{"compound": "CoPTe", "space_group": "Pmn21", "system": "(100) surface, 5.4 Å film", "method": "r2SCAN", "density of states within about 0.2 eV of the Fermi level [states/eV per atom]": 0.539}
{"compound": "(10-10)-oriented trigonal Ni2AgIn2 surface", "space_group": "P-3m1, #164", "system": "film thickness 11.2 Å", "method": "HISS", "density of states within about 0.2 eV of the Fermi level [states/eV per atom]": 0.352}
{"compound": "(100)-oriented tetragonal Mg4PdAl surface", "space_group": "I422, #97", "system": "film thickness 6.7 Å", "method": "PBEsol", "remark": "doubtful", "density of states within about 0.2 eV of the Fermi level [states/eV per atom]": 0.447}
{"compound": "(100)-oriented tetragonal Y4Al2O surface", "space_group": "I4/mmm, #139", "system": "film thickness 6.8 Å", "method": "PBEsol", "density of states within about 0.2 eV of the Fermi level [states/eV per atom]": 1.015}
{"compound": "Y4PtIn3", "space_group": "P4/mmm", "system": "(110) surface, 12.5 Å film", "method": "HSE06", "density of states within about 0.2 eV of the Fermi level [states/eV per atom]": 0.505}
{"compound": "tetragonal CoTi2Ge2", "space_group": "P4/mbm, #127", "method": "vdW-DF-cx", "density of states within about 0.2 eV of the Fermi level [states/eV per atom]": 0.599}
{"compound": "(100)-oriented tetragonal PtPd3Ni4 surface", "space_group": "I4/mmm, #139", "system": "film thickness 9.4 Å", "method": "WC", "density of states within about 0.2 eV of the Fermi level [states/eV per atom]": 1.659, "spin polarisation near the Fermi level [%]": -66.18, "largest spin moment on one atom [μB]": 0.866}
{"compound": "cubic MgHfPtZn", "space_group": "F-43m, #216", "method": "SCAN+rVV10", "density of states within about 0.2 eV of the Fermi level [states/eV per atom]": 0.421, "mean Fermi velocity [10⁵ m/s]": 4.549}
{"compound": "(001)-oriented tetragonal ZrCd surface", "space_group": "P4/nmm, #129", "system": "film thickness 8.9 Å", "method": "r2SCAN+SOC", "density of states within about 0.2 eV of the Fermi level [states/eV per atom]": 1.410}
{"compound": "In3Ga2Sn2", "space_group": "C2/m", "system": "(100) surface, 5.1 Å film", "method": "PBEsol", "density of states within about 0.2 eV of the Fermi level [states/eV per atom]": 0.524}
{"compound": "Ni2CuIn2", "system": "thin (11-20)-oriented layer, thickness ≈ 8 Å, indices referred to the ordered cell, Al substituted for the outermost In", "method": "r2SCAN", "remark": "doubtful", "density of states within about 0.2 eV of the Fermi level [states/eV per atom]": 0.562}
{"compound": "(100)-oriented tetragonal FePd2Ni5 surface", "space_group": "I4/mmm, #139", "system": "film thickness 7.3 Å", "method": "HSE12s", "density of states within about 0.2 eV of the Fermi level [states/eV per atom]": 0.206, "spin polarisation near the Fermi level [%]": 4.16, "largest spin moment on one atom [μB]": 3.378}
{"compound": "Ca3RhIn3Ge2", "system": "(10-10) film, about 13 Å thick (on the ordered crystal's own axes), with Y for the outermost Ca", "method": "HSE06", "density of states within about 0.2 eV of the Fermi level [states/eV per atom]": 0.444}
{"compound": "(110)-oriented monoclinic Au4GeBi2 surface", "space_group": "P21/m, #11", "system": "film thickness 9.0 Å", "method": "WC", "density of states within about 0.2 eV of the Fermi level [states/eV per atom]": 0.320}
{"compound": "monoclinic AgGa4Al3", "space_group": "C2/m, #12", "method": "HSE06", "density of states within about 0.2 eV of the Fermi level [states/eV per atom]": 0.378}
{"compound": "orthorhombic ScPdCu", "space_group": "Cmcm, #63", "method": "r2SCAN+D3(BJ)-ATM", "density of states within about 0.2 eV of the Fermi level [states/eV per atom]": 0.675}